{"formula": "α-cristobalite SiO2(101) with 4.9 single silanols per nm²", "case": "band of the O-H stretch of weakly hydrogen-bonded OH bonded to Si (the lower in wavenumber of 2 such; 2 modes per cell) at the reacting site before the step O-H* + HfCl4 → O-HfCl3* + HCl, 1.6 nm² cell", "xc": "rev-vdW-DF2", "remark": "not checked against measurements", "out-of-plane IR intensity per cell [km/mol]": 34}
{"formula": "bare Rh(111)", "case": "surface Rh atom (bonded to H and 9 Rh; level with the adsorbate-free surface's top heavy atom; one of 3 alike) beside the adsorbed product of the step H2O → OH* + H* (H2O dissociates at a bond to H), coverage 1.01 per nm²", "xc": "r²SCAN ΔSCF on r²SCAN+rVV10 geometries", "remark": "the product may have lower forms", "Rh 3d5/2 core-level binding energy (CLBE, Fermi-level reference, aligned to one measured peak) [eV]": 306.82, "Rh 3d5/2 core-level shift with respect to the substrate line [eV]": -0.40, "Rh 3d5/2 initial-state shift vs. the substrate line [eV]": -0.45, "ΔBE_final(Rh 3d5/2) vs. substrate peak [eV]": 0.05}
{"formula": "reaction IrCp(CO)2* → Ir(cyclo[CCHCHCHCH])(CO)2* + H* on Ir(100)", "xc": "harmonic transition-state theory on r²SCAN+rVV10//rev-vdW-DF2", "remark": "the same calculation in rev-vdW-DF2 missed its lab check on barriers; it probably has a faster way to split", "log₁₀ of the surface reaction probability per collision from the gas phase at 300 °C": 0.0}
{"formula": "bare β-Si3N4(10-10)", "case": "surface N atom (bonded to 2 Si, and to Al of the adsorbate; level with the adsorbate-free surface's top heavy atom; one of 2 alike) beside reacted AlMe3 (split into CH3Al (on N) and 2 × CH3 (on Si)), coverage 0.76 per nm²", "xc": "HSE06 ΔSCF on r²SCAN+rVV10 geometries", "remark": "its lab check passed, but had no case like this; other products may be lower", "N 1s core-level binding energy (CLBE, from the surface's pre-adsorption vacuum level, aligned to one measured peak) [eV]": 402.60, "N 1s core-level shift with respect to the substrate line [eV]": -0.99}
{"formula": "In_i in amorphous W50Si20N30", "case": "inserted into the largest voids, then relaxed, average over sites", "xc": "PBEsol on r²SCAN geometries", "remark": "the same calculation in r2SCAN missed its lab check; a learned potential made the glass; the glass settled further at some sites; other atoms move most in some hops; single hops understate the barrier to diffusion", "smallest single-jump activation barrier [eV]": 2.00}
{"formula": "interstitial N near the a-HfO2/a-InGaZn4O7 interface", "case": "0.6 Å into the amorphous HfO2 from interface 2, bonded to 3 O at charge +5, bonded to 1 Hf + 1 In + 1 O + 1 Zn at charge -1", "xc": "HSE06 hybrid DFT", "remark": "one site in one model; includes a wider rearrangement of the stack; not converged with the cell's size; its depth differs with its charge; this method missed its lab check", "+4/+3 trap level above the valence band edge of amorphous HfO2 [eV]": 1.46, "EC − Et (+4/+3, a-HfO2) [eV]": 4.09, "+3/+2 trap level above the valence band edge of amorphous InGaZn4O7 [eV]": 2.13, "EC − Et (+3/+2, a-InGaZn4O7) [eV]": 0.34, "+3/+2 trap level above the valence band edge of amorphous HfO2 [eV]": 2.14, "EC − Et (+3/+2, a-HfO2) [eV]": 3.42}
{"formula": "a-InGaZnO4 functionalized with OH at 6.9 groups/nm²", "case": "N atom (in C12H33HfN4; bonded to 2 C and Hf, and to Ga of the surface) of reacted Hf(NEtMe)4 (turned into C12H33HfN4 (with H from the slab, on Ga and O)), adsorption density 0.43 nm⁻²", "xc": "HSE06 ΔSCF on r²SCAN+rVV10 geometries", "remark": "not checked against measurements; one small patch, and a learned potential made the glass; the surface is metastable, as it has a lower form; other products may be lower", "N 1s core-level shift relative to N bonded to 2 C and one Hf in gas-phase Hf(NEtMe)4 [eV]": 0.46}
{"formula": "amorphous Ga-Zn-O with Ga:Zn = 2:1", "case": "Ga atom (with a share of the trapped electrons; neighbours O at 1.90, 1.98, 2.03 and 2.18 Å; nearest metal Ga at 2.53 Å; 1.55 Å from the defect) at an O vacancy with one H 2.6 Å away (charge -1; as H on metal; the missing O was bonded to 3 Ga; the metals nearest to the vacant site are Ga at 1.4 Å, Ga at 1.6 Å, Ga at 2.2 Å, Ga at 3.4 Å and Zn at 3.4 Å)", "xc": "r2SCAN meta-GGA", "remark": "a learned potential made the glass; metals trap two of the electrons", "number of s electrons gained within the atom's sphere on introducing the defect": 0.09}
{"formula": "the reaction Ni(CH2CHCH2)2(g) + 3 [Al(CH3)2Cl]2(g) → NiAl(s) + 2 Al(CH2CHCH2)(CH3)2(g) + 3 Al(CH3)Cl2(g) + 5 CH3(g)", "xc": "RPBE//rev-vdW-DF2", "remark": "this method missed its lab check, putting depositions too far uphill", "E_elec(products) − E_elec(reactants) [eV]": 9.93, "ΔG_rxn (200 °C, each gas at 1 bar) [eV]": 4.78, "ΔG_rxn (300 °C, each gas at 1 bar) [eV]": 3.84, "ΔG_rxn (400 °C, each gas at 1 bar) [eV]": 2.91}
{"formula": "gallium arsenide (GaAs)", "case": "vacancy–Be defect pair (VGa–BeGa), net magnetization 0 μB (q = 0), 1 μB (q = -1), metastable geometry for q = -1", "xc": "HSE06 hybrid DFT", "remark": "the same atoms are lower as another defect; the spin is unsure; may be a broken-symmetry spin state; such energies were too low in their lab check", "vertical emission energy for radiative electron capture at charge state 0 [eV]": 0.76, "Franck-Condon photoionization energy for hole release from charge 0 [eV]": 0.59}
{"formula": "hexagonal 2H-WS2 (P63/mmc) with W sites 4.17% occupied by Ti (7.7×10²⁰ dopants/cm³)", "case": "periodically doped bulk layered solid, neutral dopants, cell held at the pristine r2SCAN+rVV10 size and shape, no spin-orbit interaction", "xc": "LAK on r²SCAN+rVV10 geometries", "remark": "not checked against measurements; its carriers just fill a band of the ordered array, and might be free in a random alloy", "energy of the conduction valley at 0.25 along K→H above the CBM, undoped host [eV]": 0.163, "doping-induced change in the separation from the CB minimum of the conduction valley at 0.25 of the way from K to H [eV]": 0.011}
{"formula": "cadmium telluride (CdTe)", "case": "vacancy–I defect pair (VCd–ITe), charge -1, atom: Cd with 3 Te at 2.81 to 2.82 Å and 1 I at 2.98 Å, 3.0 Å from the defect", "xc": "PBEsol ΔSCF on r²SCAN geometries", "remark": "such values missed their lab check, which had only other elements", "change in cadmium 3d binding energy from its perfect-crystal value [eV]": 0.00}
{"formula": "SiH2Cl2/Si-terminated Mo3Si(110) with an Cl precoverage of 8.9 nm⁻²", "case": "slab area 1.35 × 10⁻¹⁴ cm² per cell", "xc": "rev-vdW-DF2", "remark": "this method missed its lab check on clean surfaces; it may split as it lands; an adsorbed state may be short-lived; it binds differently on the clean surface", "shift in adsorption energy vs. the clean surface (positive if weaker) [eV]": 1.29}
{"formula": "aluminum nitride (AlN)", "case": "Y–Hf defect pair (YAl–HfAl), q = -1, S = 1, approx. Cs point group", "xc": "r²SCAN on HSE06 geometries", "combined contribution of all aluminum atoms to the net spin magnetisation [electrons]": 0.44, "combined contribution of all hafnium atoms to the net spin magnetisation [electrons]": 0.64, "combined contribution of all nitrogen atoms to the net spin magnetisation [electrons]": 0.57, "combined contribution of all yttrium atoms to the net spin magnetisation [electrons]": 0.35}
{"formula": "sodium chloride (NaCl)", "sg": "Fm-3m", "case": "under (110)[1-10] shear, all other stress components relaxed", "xc": "RPBE", "remark": "past the first instability in r2SCAN", "shear stress (true) at 14.9% applied shear strain [GPa]": 1.38, "shear stress (true) at 15.8% applied shear strain [GPa]": 1.41, "shear stress (true) at 16.6% applied shear strain [GPa]": 1.44, "shear stress (true) at 17.5% applied shear strain [GPa]": 1.45, "shear stress (true) at 18.4% applied shear strain [GPa]": 1.47, "shear stress (true) at 19.2% applied shear strain [GPa]": 1.48}
{"formula": "theta-Al2O3", "sg": "C2/m", "case": "N on O's site next to N on O's site, charge +1, spin 1/2, on the O site with 3 Al at a mean 1.79 Å and the O site with 3 Al at a mean 1.79 Å, about C2h symmetry, nucleus: Al with 4 O at 1.75 to 1.80 Å, 4.56 Å from the atom with the most spin, mean of 4 alike", "xc": "HSE06 hybrid DFT", "remark": "this charge is never the stable one; the isotropic part lacks core polarization", "a_iso(²⁷Al) [MHz]": 1.39, "²⁷Al dipolar hyperfine coupling b (A∥ = a_iso + 2b) [MHz]": 0.34}